Calculated properties

1. hexagonal TiNb4AlC2 in P-6m2, no. 187: PBE D(E) averaged from about 0.4 eV below to about 0.4 eV above EF 0.683 states/eV per atom
2. LiIr in P-6m2, Pt substituting for Ir, 1 in 18: PBE D(E) averaged from about 0.4 eV below to about 0.4 eV above EF 0.591 states/eV per atom
3. Pt2Pd2GeSi in Pmmm, neutral Pt-on-Si antisite, 24-atom cell: PBEsol D(E) averaged from about 0.4 eV below to about 0.4 eV above EF 0.388 states/eV per atom
4. BaPd2SbBi in Pmm2: PBEsol D(E) averaged from about 0.4 eV below to about 0.4 eV above EF 0.522 states/eV per atom
5. Ru: PBE D(E) averaged from about 0.4 eV below to about 0.4 eV above EF 0.818 states/eV per atom
6. C15 HfCo2 in Fd-3m, no. 227, neutral cobalt-on-hafnium antisite, 24-atom cell: LDA D(E) averaged from about 0.4 eV below to about 0.4 eV above EF 1.499 states/eV per atom, spin polarization near the Fermi level -3.61 %, net μ_spin per cell 0.779 μB, highest spin magnetic moment among all atomic sites 0.377 μB
7. tetragonal La6AlAs in P4/mmm, no. 123: LDA D(E) averaged from about 0.4 eV below to about 0.4 eV above EF 1.086 states/eV per atom
8. rhombohedral Zr2W2C3 in R3m, no. 160, neutral missing tungsten atom (site 1 of 2), 28-atom cell: r2SCAN D(E) averaged from about 0.4 eV below to about 0.4 eV above EF 0.325 states/eV per atom
9. orthorhombic SnGe7 in Amm2, no. 38: r2SCAN D(E) averaged from about 0.4 eV below to about 0.4 eV above EF 0.038 states/eV per atom
10. orthorhombic MoB4 in Immm, no. 71, cadmium dopant on a boron site, 1 in 20: PBEsol D(E) averaged from about 0.4 eV below to about 0.4 eV above EF 0.155 states/eV per atom
11. monoclinic TiWN in Cm, no. 8, zirconium dopant on a titanium site (site 1 of 2), 11.1% Zr: PBEsol D(E) averaged from about 0.4 eV below to about 0.4 eV above EF 0.394 states/eV per atom
12. orthorhombic HfTa2Si6 in C222, no. 21, neutral nitrogen interstitial, 36-atom cell: r2SCAN D(E) averaged from about 0.4 eV below to about 0.4 eV above EF 0.257 states/eV per atom
13. cubic WAl12 in Im-3, no. 204: PBE D(E) averaged from about 0.4 eV below to about 0.4 eV above EF 0.314 states/eV per atom
14. TiNbC2 in R-3m, Zr substituting for Ti, 1 in 7: PBE D(E) averaged from about 0.4 eV below to about 0.4 eV above EF 0.317 states/eV per atom
15. rhombohedral Pd4Te5Se3 in R3, no. 146: r2SCAN D(E) averaged from about 0.4 eV below to about 0.4 eV above EF 0.549 states/eV per atom, mixing enthalpy with respect to Pa-3 PdTe2 and Pa-3 PdSe2 5.346 meV/atom
16. trigonal TaWC in P3m1, no. 156, neutral missing tungsten atom, 27-atom cell: MS2 D(E) averaged from about 0.4 eV below to about 0.4 eV above EF 0.351 states/eV per atom
17. rhombohedral ZnSnAsSb in R3m, no. 160, neutral missing antimony atom, 28-atom cell: PBE+D3(BJ) D(E) averaged from about 0.4 eV below to about 0.4 eV above EF 0.230 states/eV per atom
18. V2H in I41/amd, neutral V vacancy, 24-atom cell: PBEsol D(E) averaged from about 0.4 eV below to about 0.4 eV above EF 0.766 states/eV per atom
19. triclinic TaReSi4 in P-1, no. 2: PBE D(E) averaged from about 0.4 eV below to about 0.4 eV above EF 0.214 states/eV per atom
20. orthorhombic TiIrSi in Pnma, no. 62, neutral silicon-on-titanium antisite, 24-atom cell: PBE (remark: doubtful: the average over energy may be far from the value at the Fermi level itself, and can even change the other way) D(E) averaged from about 0.4 eV below to about 0.4 eV above EF 0.632 states/eV per atom
21. pyrite CuS2, tellurium dopant on a sulfur site, 12.5% Te: PBE D(E) averaged from about 0.4 eV below to about 0.4 eV above EF 0.520 states/eV per atom
22. orthorhombic Sr2GaAl2Ge in Pmm2, no. 25: RPBE D(E) averaged from about 0.4 eV below to about 0.4 eV above EF 0.377 states/eV per atom
23. monoclinic WReS2Te2 in Pm, no. 6: PBE D(E) averaged from about 0.4 eV below to about 0.4 eV above EF 0.437 states/eV per atom, highest spin magnetic moment among all atomic sites 0.002 μB
24. Ti3Sb in Pm-3n: PBE D(E) averaged from about 0.4 eV below to about 0.4 eV above EF 1.520 states/eV per atom